DFT results

compound & symmetry & case & experiment & method & remark & result \\
\hline
orthorhombic W$_{7}$Cr$_{2}$V$_{3}$ & No. 71 & +3.6% isotropic strain within the (100) plane & - & HSE12s & - & D(E) averaged from about 0.4 eV below to about 0.4 eV above E$_{F}$ 0.444 states/eV per atom; strain energy 44.47 meV atom⁻¹; half-trace of the in-plane stress tensor (compression negative) 12.49 GPa \\
tetragonal IrTa$_{2}$ & No. 140 & - & - & r2SCAN & - & resistivity ρ at 300 K 80 μΩ cm \\
K2HfTeO6 & Fm-3m & -1.2% uniaxial strain along [001] & - & r²SCAN+D3(BJ) & - & mean atomic volume 13 Å³/atom \\
monoclinic GaAu$_{2}$Ca$_{2}$ & No. 12 & - & - & r²SCAN-L & - & calculated E$_{g}$ 0.0 eV \\
body-centered tetragonal Ga & - & - & Ga (Cmce): resistivity = 14.1 μΩ cm (printed as conductivity) & PBEsol & - & resistivity ρ at 300 K 8 μΩ cm \\
trigonal Mg$_{2}$Cs$_{2}$Si$_{2}$O$_{7}$ & No. 162 & - & - & LAK & doubtful & m$_{h}$* (harmonic average over directions) 1.847 m_e \\
trigonal Ga$_{2}$Pt$_{2}$ScSr & No. 164 & - & - & r2SCAN & - & (ρλ)_c 32.18 10⁻¹⁶ Ω m² \\
SrMgC2O6 & R-3 & +2% biaxial strain in the (0001) plane & - & HSE06+BSE & - & binding energy of the first direct exciton 3.090 eV; photon energy of the first optically allowed exciton resonance 6.386 eV; BSE refractive index at 589 nm 1.704 \\